At the PBE level, AlAs₂GaIn₂N₂ (space group Pmm2, orthorhombic) (superlattice, 2/2 stacking) shows an average distance from Al to its 2 nearest neighbors of 1.965 angstrom.